Simulation summary

gas-phase dissociation ZrMeF2 → ZrMeF + F
functional: B2GP-PLYP-D3(BJ)//ωB97X-D3(BJ)
remark: not checked against measurements; a ground state's spin is unsure
D_0: 6.98 eV

SiO2 on Si0.75Ge0.25(001) strained to Si, Si dangling bond (backed by two Si and one Ge, a centre of the Pb family) near the interface, 0.9 Å into the Si0.75Ge0.25 from interface 1, total charge 0, reaction: Si-H + H2O → Si-OH + H2
functional: DFT-HSE06
remark: one path at one site in one model; an end point may not be fully relaxed; the reactants have a lower arrangement; not checked against measurements
E(initial) w.r.t. isolated passivated site (q = 0) + gas-phase H2O: 0.23 eV

ordered In0.125Al0.875N in Cm, no. 8, B-for-Al substitution, chemically ordered alloy, 4b site, 4 N neighbors, mean bond length 1.89 Å
functional: DFT-HSE06
shortest B–N bond length, q = +1: 1.50 Å
off-center distance of the B dopant, charge state +1: 0.56 Å
shortest B–N bond length, q = 0: 1.61 Å
off-center distance of the B dopant, charge state 0: 0.04 Å

clean Mo(110) surface, surface Mo atom (bonded to 10 Mo, and to 2 F of the adsorbate; level with the adsorbate-free surface's top heavy atom; one of 2 alike) beside the adsorbed product of the step WF4* → WF3* + F* (earlier: WF6 dissociates at its bond to F, then the fragment gives F to the face), surface coverage 0.89 nm⁻²
functional: r²SCAN on r²SCAN+rVV10 geometries
remark: the product may have lower forms
ground-state QTAIM charge of Mo: 0.38 e
Bader charge of Mo with the core hole (hole charge included): -0.03 e

SiO2 on Si(001) under 1.5% biaxial tension, O atom (bonded to 2 Si at 1.63 to 1.68 Å with an angle of 121°; 3.3 Å from the defect's centre; 0.5 Å into the Si from the interface) at a Si dangling bond (backed by three Si, a model of the Pb1 centre) (charge 0; spin moment 1 μB; 1.1 Å into the Si from the interface) in a stack
functional: r²SCAN ΔSCF on HSE06 geometries
remark: atoms' shifts narrowly missed their lab check; one small model of the interface; the mean of any spin-split line
O 1s core-level shift relative to the same atom in the defect-free structure: -0.02 eV

HF adsorbed on bare C54-TiSi2(001), coverage 0.64 per nm², intact
functional: RPBE
remark: the thin slab distorts; the surface is metastable, as it has a lower form
shortest adsorbate–surface F–Ti distance: 2.32 Å

CoCp(CO)2 adsorbed on hydroxylated monoclinic ZrO2(-111), with 4.5 bridging OH per nm², molecularly adsorbed at 0.75 per nm²
functional: HSE06-D3//r²SCAN+rVV10
remark: not checked against measurements
E_ads (negative for stable adsorption): -0.99 eV

loss of H⁺ from gas-phase GeH2F⁺ leaving neutral GeHF
functional: ωB97M-V//ωB97X-D3(BJ)
remark: not checked against measurements
dissociation energy at 0 K: 7.01 eV

β-Si3N4(0001) with 6.0 F and 6.0 NH per nm² and adsorbed O2, molecularly adsorbed at 0.67 per nm²
functional: r²SCAN+rVV10
d_min(O_ads···H_surf), nonbonded: 2.50 Å
largest change in O-O bond length on adsorption: 0.000 Å

vacuum-separated HfO2 (101) slab containing 5 cation planes and constructed from the tetragonal structure (space group P42/nmc), indexed with a = 3.6 Å, b = 3.6 Å, c = 5.2 Å, coverage of 1 H2O per 45 Å² on each surface
functional: r²SCAN+rVV10
remark: not checked against measurements; sensitive to the arrangement of H; the k-mesh can miss a band edge
E_vac − E_CBM(bulk) averaged over both faces: 2.05 eV

clean Ru(0001) surface, O atom (in MoO2; bonded to Mo, and to Ru of the surface) of the adsorbed product of the step MoO2Cl* → MoO2* + Cl* (earlier: MoO2Cl2 dissociates at its bond to Cl), surface coverage 0.99 nm⁻²
functional: r²SCAN ΔSCF on r²SCAN+rVV10 geometries
remark: not checked against measurements; the product may have lower forms
O 1s core-electron binding energy shift (ΔCEBE) relative to O bound to Mo in an isolated MoO2Cl2 molecule once the adsorbate-free substrate's work function is added: -3.93 eV
initial-state O 1s chemical shift referenced to Mo-bonded O in the free MoO2Cl2 molecule, after adding the surface's pre-adsorption work function: -0.85 eV
screening term in ΔE_B(O 1s) relative to Mo-bound O in MoO2Cl2(g), with the adsorbate-free work function φ added to the Fermi-referenced E_B: -3.08 eV

perovskite BaTiO3 with 2 Ca for Ba in 8 formula units, one quasi-random cell, stress-free, space group P4mm
functional: r²SCAN+rVV10
remark: not checked against measurements
maximum displacement of oxygen atoms from their ideal sites: 0.09 Å